Computed values

According to r²SCAN, L13 Pt3Cu has an absorption of a small sphere in water (400 to 700 nm) of 14 μm²/μm³ and an absorption of a small sphere in water (700 to 1350 nm) of 2.4 μm²/μm³. At the r²SCAN level, orthorhombic Sr2RhSi3 (Fmmm, no. 69) shows an absorption of a small sphere in water (400 to 700 nm) of 20 μm²/μm³ and an absorption of a small sphere in water (700 to 1350 nm) of 5.4 μm²/μm³. According to r²SCAN, orthorhombic LaIn5 (Immm, no. 71) has an absorption of a small sphere in water (400 to 700 nm) of 11 μm²/μm³ and an absorption of a small sphere in water (700 to 1350 nm) of 2.5 μm²/μm³. According to r²SCAN, Sc4AuC2As (P-6m2) has an absorption of a small sphere in water (400 to 700 nm) of 15 μm²/μm³ and an absorption of a small sphere in water (700 to 1350 nm) of 7.0 μm²/μm³. According to r²SCAN, TiNbMn2 (Fm-3m) has an absorption of a small sphere in water (400 to 700 nm) of 7.1 μm²/μm³ and an absorption of a small sphere in water (700 to 1350 nm) of 5.0 μm²/μm³. At the r²SCAN level, tetragonal Y2Ni4ZnAs3 (P-4m2, no. 115) shows an absorption of a small sphere in water (400 to 700 nm) of 19 μm²/μm³ and an absorption of a small sphere in water (700 to 1350 nm) of 8.1 μm²/μm³. According to r²SCAN, monoclinic Y6N5 (C2/m, no. 12) has an absorption of a small sphere in water (400 to 700 nm) of 12 μm²/μm³ and an absorption of a small sphere in water (700 to 1350 nm) of 15 μm²/μm³. At the r²SCAN level, MgZrAu (P-62m) shows an absorption of a small sphere in water (400 to 700 nm) of 18 μm²/μm³ and an absorption of a small sphere in water (700 to 1350 nm) of 4.9 μm²/μm³. According to r²SCAN, cubic Ba2NiAgZn6 (Fm-3m, no. 225) has an absorption of a small sphere in water (400 to 700 nm) of 16 μm²/μm³ and an absorption of a small sphere in water (700 to 1350 nm) of 6.3 μm²/μm³. At the r²SCAN level, tetragonal NiCu4Zn4 (I4/mmm, no. 139) shows an absorption of a small sphere in water (400 to 700 nm) of 19 μm²/μm³ and an absorption of a small sphere in water (700 to 1350 nm) of 3.1 μm²/μm³. According to r²SCAN, orthorhombic HfTa4Nb2 (Ama2, no. 40) has an absorption of a small sphere in water (400 to 700 nm) of 12 μm²/μm³ and an absorption of a small sphere in water (700 to 1350 nm) of 2.9 μm²/μm³. At the r²SCAN level, Ca2YSnN (P4/mmm) shows an absorption of a small sphere in water (400 to 700 nm) of 11 μm²/μm³ and an absorption of a small sphere in water (700 to 1350 nm) of 4.7 μm²/μm³. According to r²SCAN, orthorhombic YSc2O4 (Cmcm, no. 63) has an absorption of a small sphere in water (400 to 700 nm) of 17 μm²/μm³ and an absorption of a small sphere in water (700 to 1350 nm) of 22 μm²/μm³. According to r²SCAN, hexagonal TiNiGa (P6_3/mmc, no. 194) has an absorption of a small sphere in water (400 to 700 nm) of 14 μm²/μm³ and an absorption of a small sphere in water (700 to 1350 nm) of 4.4 μm²/μm³. At the r²SCAN level, orthorhombic Y3Zn8 (Immm, no. 71) shows an absorption of a small sphere in water (400 to 700 nm) of 27 μm²/μm³ and an absorption of a small sphere in water (700 to 1350 nm) of 4.6 μm²/μm³. According to r²SCAN, tetragonal BaNiIn3 (I4mm, no. 107) has an absorption of a small sphere in water (400 to 700 nm) of 19 μm²/μm³ and an absorption of a small sphere in water (700 to 1350 nm) of 6.3 μm²/μm³. At the r²SCAN level, CaTa4N6 (Cmcm) shows an absorption of a small sphere in water (400 to 700 nm) of 20 μm²/μm³ and an absorption of a small sphere in water (700 to 1350 nm) of 4.0 μm²/μm³. According to r²SCAN, tetragonal ordered YIn0.5Ga0.5 (P4/mmm, no. 123) has an absorption of a small sphere in water (400 to 700 nm) of 14 μm²/μm³ and an absorption of a small sphere in water (700 to 1350 nm) of 5.5 μm²/μm³. At the r²SCAN level, orthorhombic RhCu5Zn2 (Pbam, no. 55) shows an absorption of a small sphere in water (400 to 700 nm) of 18 μm²/μm³ and an absorption of a small sphere in water (700 to 1350 nm) of 4.3 μm²/μm³. At the r²SCAN level, Rh6PtGa (C2/m) shows an absorption of a small sphere in water (400 to 700 nm) of 8.7 μm²/μm³ and an absorption of a small sphere in water (700 to 1350 nm) of 1.7 μm²/μm³. According to r²SCAN, hexagonal V4GeC2Sb (P-6m2, no. 187) has an absorption of a small sphere in water (400 to 700 nm) of 16 μm²/μm³ and an absorption of a small sphere in water (700 to 1350 nm) of 4.7 μm²/μm³. At the r²SCAN level, tetragonal YMg2Ga2 (I4/mmm, no. 139) shows an absorption of a small sphere in water (400 to 700 nm) of 19 μm²/μm³ and an absorption of a small sphere in water (700 to 1350 nm) of 4.4 μm²/μm³. According to r²SCAN, orthorhombic Ni2Cu3Ga8 (Cmmm, no. 65) has an absorption of a small sphere in water (400 to 700 nm) of 13 μm²/μm³ and an absorption of a small sphere in water (700 to 1350 nm) of 5.0 μm²/μm³. At the r²SCAN level, orthorhombic Sr2Pd2GaAl (Ibam, no. 72) shows an absorption of a small sphere in water (400 to 700 nm) of 33 μm²/μm³ and an absorption of a small sphere in water (700 to 1350 nm) of 4.0 μm²/μm³. At the r²SCAN level, tetragonal Zr2Ag2GeSiAs2 (P-4m2, no. 115) shows an absorption of a small sphere in water (400 to 700 nm) of 12 μm²/μm³ and an absorption of a small sphere in water (700 to 1350 nm) of 4.9 μm²/μm³. At the r²SCAN level, inverse Heusler Mn2CoSi (F-43m, no. 216) shows an absorption of a small sphere in water (400 to 700 nm) of 7.8 μm²/μm³ and an absorption of a small sphere in water (700 to 1350 nm) of 3.2 μm²/μm³. At the r²SCAN level, Pd6Pt5In (Cmmm) shows an absorption of a small sphere in water (400 to 700 nm) of 15 μm²/μm³ and an absorption of a small sphere in water (700 to 1350 nm) of 2.7 μm²/μm³. According to r²SCAN, cubic V6RhAl (Pm-3, no. 200) has an absorption of a small sphere in water (400 to 700 nm) of 11 μm²/μm³ and an absorption of a small sphere in water (700 to 1350 nm) of 2.7 μm²/μm³. According to r²SCAN, hexagonal Sc3Pt3Al2 (P6_3/mcm, no. 193) has an absorption of a small sphere in water (400 to 700 nm) of 18 μm²/μm³ and an absorption of a small sphere in water (700 to 1350 nm) of 6.2 μm²/μm³. According to r²SCAN, tetragonal HfSiS (P4/nmm, no. 129) has an absorption of a small sphere in water (400 to 700 nm) of 12 μm²/μm³ and an absorption of a small sphere in water (700 to 1350 nm) of 6.3 μm²/μm³. According to r²SCAN, monoclinic LaPdGa11 (C2/m, no. 12) has an absorption of a small sphere in water (400 to 700 nm) of 7.1 μm²/μm³ and an absorption of a small sphere in water (700 to 1350 nm) of 1.9 μm²/μm³. At the r²SCAN level, orthorhombic Fe2RhPt3 (Cmmm, no. 65) shows an absorption of a small sphere in water (400 to 700 nm) of 10 μm²/μm³ and an absorption of a small sphere in water (700 to 1350 nm) of 3.5 μm²/μm³.